Computed values

Compound & Case & Theory & Remark & Result \\
\hline
BaSnO3 (perovskite) & (110) film at +2% biaxial strain, space group Ibam & DFT-PBEsol & not checked against measurements; its symmetry isn't settled & strain energy relative to the stress-free cell 47.4 meV per formula unit; mean in-plane stress (positive if tensile) 5.3 GPa \\
anatase TiO2 & (112) film at -3% biaxial strain, space group C2/c & DFT-PBEsol & not checked against measurements & strain energy relative to the stress-free cell 43.6 meV per formula unit; mean in-plane stress (positive if tensile) -6.9 GPa \\
Ruddlesden-Popper Sr4Ti3O10 & (001) film at 0% biaxial strain, space group Cmce & DFT (LDA) & not checked against measurements & strain energy relative to the stress-free cell 0.0 meV per formula unit; mean in-plane stress (positive if tensile) 0.0 GPa \\
SrTiO3 (perovskite) & I4cm structure, constrained to the SrVO3 lattice in the (001) film plane & DFT-PBEsol & not checked against measurements & strain energy relative to the stress-free cell 36.1 meV per formula unit; mean in-plane stress (positive if tensile) -5.5 GPa; imposed biaxial strain (positive if tensile) -2.11 % \\
SrTiO3 (perovskite) & (001) film clamped to the lattice of SrIrO3, space group Ima2 & DFT (LDA) & not checked against measurements; its symmetry isn't settled & strain energy relative to the stress-free cell 11.3 meV per formula unit; mean in-plane stress (positive if tensile) 2.8 GPa; imposed biaxial strain (positive if tensile) 1.05 % \\
Hf-substituted perovskite SrTiO3 (1 Hf on Ti sites per 4 formula units) & pseudomorphic (001) film on SrVO3, P4 symmetry & DFT-PBEsol & not checked against measurements; for one orientation of the dopants & strain energy relative to the stress-free cell 87.8 meV per formula unit; mean in-plane stress (positive if tensile) -8.8 GPa; imposed biaxial strain (positive if tensile) -3.33 % \\
TiO2 in the rutile structure & C2/m structure, constrained to the RhO2 lattice in the (111) film plane & r2SCAN+rVV10 & not checked against measurements; its symmetry isn't settled & strain energy relative to the stress-free cell 25.4 meV per formula unit; mean in-plane stress (positive if tensile) -4.6 GPa; strain imposed on the film's plane through the basal lattice constant (positive if tensile) -2.44 %; strain imposed on the film's plane through lattice constant c (positive if tensile) 4.56 % \\
rutile TiO2 with 2 Al for Ti and 1 O vacancy in 16 formula units & lowest arrangement found, (110) film at +2% biaxial strain, space group Cm & DFT-PBEsol & not checked against measurements; the rutile cell can't hold a distortion that may lower it; for one orientation of the dopants & strain energy relative to the stress-free cell 33.5 meV per formula unit; mean in-plane stress (positive if tensile) 8.1 GPa \\